DFT results

Compound	Space group	Method	Result
silver gallium selenide (AgGaSe2)	Pmn2_1	r2SCAN+rVV10	interband ε2 (3 eV) 4.4; interband ε2 (5 eV) 7.5
Zr2Te3	C2/m	r2SCAN+rVV10	interband ε2 (0.5 eV) 26; interband ε2 (0.75 eV) 28; interband ε2 (1 eV) 18; interband ε2 (1.25 eV) 9.8; interband ε2 (1.5 eV) 8.6; interband ε2 (2 eV) 7.8
YHf3	P63/mmc	r2SCAN meta-GGA	interband ε2 (3 eV) 16; interband ε2 (5 eV) 5.3
Zr-Ni-Au-In compound ZrNiAuIn	F-43m	r2SCAN meta-GGA	interband ε2 (0.5 eV) 24; interband ε2 (0.75 eV) 32; interband ε2 (1 eV) 26; interband ε2 (1.25 eV) 20; interband ε2 (1.5 eV) 17; interband ε2 (2 eV) 13
Sr2MgPt2Al	Ibam	r2SCAN meta-GGA	interband ε2 (3 eV) 6.7; interband ε2 (5 eV) 3.7
In2SnSiP4	Fmm2	r2SCAN meta-GGA	interband ε2 (3 eV) 11; interband ε2 (5 eV) 14
Ni-Rh-Pt compound NiRhPt2	P4/mmm	r2SCAN meta-GGA	interband ε2 (3 eV) 12; interband ε2 (5 eV) 4.8
V-Co-Ga compound VCo6Ga	P4/mmm	r2SCAN meta-GGA	interband ε2 (0.5 eV) 60; interband ε2 (0.75 eV) 55; interband ε2 (1 eV) 65; interband ε2 (1.25 eV) 47; interband ε2 (1.5 eV) 42; interband ε2 (2 eV) 36
YMg3Ga2	Immm	r2SCAN meta-GGA	interband ε2 (0.5 eV) 55; interband ε2 (0.75 eV) 40; interband ε2 (1 eV) 34; interband ε2 (1.25 eV) 33; interband ε2 (1.5 eV) 38; interband ε2 (2 eV) 28
Mg-Ni-Al compound MgNi4Al8	I4/mmm	r2SCAN meta-GGA	interband ε2 (3 eV) 17; interband ε2 (5 eV) 9.8
Mn-Ir-Zn-Ga compound MnIrZnGa	F-43m	r2SCAN meta-GGA	interband ε2 (3 eV) 8.1; interband ε2 (5 eV) 7.9
Sr2Al3Ge	Pmm2	r2SCAN meta-GGA	interband ε2 (0.5 eV) 12; interband ε2 (0.75 eV) 9.8; interband ε2 (1 eV) 10; interband ε2 (1.25 eV) 7.9; interband ε2 (1.5 eV) 11; interband ε2 (2 eV) 20
HfZr5N6	C2/m	r2SCAN meta-GGA	interband ε2 (3 eV) 0.68; interband ε2 (5 eV) 3.5
Y-Zn-Ga compound Y2Zn3Ga2	C2/m	r2SCAN meta-GGA	interband ε2 (3 eV) 15; interband ε2 (5 eV) 7.8
La-Mg-Pt compound LaMg2Pt	Cmcm	r2SCAN meta-GGA	interband ε2 (3 eV) 9.1; interband ε2 (5 eV) 5.6
BaAlSn	P-6m2	r2SCAN meta-GGA	interband ε2 (0.5 eV) 0.82; interband ε2 (0.75 eV) 4.3; interband ε2 (1 eV) 18; interband ε2 (1.25 eV) 7.5; interband ε2 (1.5 eV) 9.1; interband ε2 (2 eV) 17
uranium ruthenium phosphide (URu6P4)	P-6m2	r2SCAN meta-GGA	interband ε2 (0.5 eV) 44; interband ε2 (0.75 eV) 34; interband ε2 (1 eV) 34; interband ε2 (1.25 eV) 36; interband ε2 (1.5 eV) 29; interband ε2 (2 eV) 24
Y-Ru-Pd compound Y6Ru5Pd	Immm	r2SCAN meta-GGA	interband ε2 (0.5 eV) 60; interband ε2 (0.75 eV) 28; interband ε2 (1 eV) 18; interband ε2 (1.25 eV) 15; interband ε2 (1.5 eV) 15; interband ε2 (2 eV) 11
strontium gold bismuth phosphide (Sr2Au2BiP)	P-6m2	r2SCAN+rVV10	interband ε2 (3 eV) 13; interband ε2 (5 eV) 5.5
Sr-Ni-Cu-Ga compound SrNiCuGa	R3m	r2SCAN meta-GGA	interband ε2 (0.5 eV) 21; interband ε2 (0.75 eV) 13; interband ε2 (1 eV) 11; interband ε2 (1.25 eV) 14; interband ε2 (1.5 eV) 8.7; interband ε2 (2 eV) 8.8
Ti-Al compound TiAl	Pnma	r2SCAN meta-GGA	interband ε2 (0.5 eV) 47; interband ε2 (0.75 eV) 40; interband ε2 (1 eV) 32; interband ε2 (1.25 eV) 27; interband ε2 (1.5 eV) 28; interband ε2 (2 eV) 21
SrMg2Au2Ge2	R-3m	r2SCAN meta-GGA	interband ε2 (0.5 eV) 14; interband ε2 (0.75 eV) 18; interband ε2 (1 eV) 17; interband ε2 (1.25 eV) 15; interband ε2 (1.5 eV) 12; interband ε2 (2 eV) 10
Nb4C2BiS	P-6m2	r2SCAN meta-GGA	interband ε2 (3 eV) 10; interband ε2 (5 eV) 12
platinum rhodium telluride (PtRhTe2)	Amm2	r2SCAN meta-GGA	interband ε2 (3 eV) 11; interband ε2 (5 eV) 6.7
Sc2SnS	R-3m	r2SCAN meta-GGA	interband ε2 (3 eV) 8.2; interband ε2 (5 eV) 8.7
Ba-Sr-Mg compound BaSrMg10	Pmmm	r2SCAN meta-GGA	interband ε2 (3 eV) 5.6; interband ε2 (5 eV) 1.3
La2RuSe	P4mm	r2SCAN+rVV10	interband ε2 (0.5 eV) 26; interband ε2 (0.75 eV) 23; interband ε2 (1 eV) 22; interband ε2 (1.25 eV) 23; interband ε2 (1.5 eV) 20; interband ε2 (2 eV) 11
Pa-Ru-Pt compound PaRuPt2	P4/mmm	r2SCAN meta-GGA	interband ε2 (3 eV) 23; interband ε2 (5 eV) 14
Mn-Ir compound MnIr3	I4/mmm	r2SCAN meta-GGA	interband ε2 (3 eV) 26; interband ε2 (5 eV) 7.0
aluminum chromium sulfide (AlCr4S8)	F-43m	r2SCAN meta-GGA	interband ε2 (0.5 eV) 4.8; interband ε2 (0.75 eV) 5.7; interband ε2 (1 eV) 2.4; interband ε2 (1.25 eV) 1.6; interband ε2 (1.5 eV) 1.9; interband ε2 (2 eV) 4.4
Ca2Au7Sn2	C2/m	r2SCAN meta-GGA	interband ε2 (0.5 eV) 93; interband ε2 (0.75 eV) 58; interband ε2 (1 eV) 35; interband ε2 (1.25 eV) 26; interband ε2 (1.5 eV) 21; interband ε2 (2 eV) 15
W-Mo-Cr compound WMoCr2	Fm-3m	r2SCAN meta-GGA	interband ε2 (0.5 eV) 27; interband ε2 (0.75 eV) 32; interband ε2 (1 eV) 34; interband ε2 (1.25 eV) 59; interband ε2 (1.5 eV) 39; interband ε2 (2 eV) 33